diamond cubic silicon, iron diffusing interstitially, path: the lowest for long-range travel, charge 0
functional: r2SCAN meta-GGA
remark: this method missed its lab check
lowest principal value of the saddle's elastic dipole less the ground state's orientation average (positive if it expands the crystal): 2.3 eV
middle principal value of the saddle's elastic dipole less the ground state's orientation average (positive if it expands the crystal): 4.0 eV
highest principal value of the saddle's elastic dipole less the ground state's orientation average (positive if it expands the crystal): 5.2 eV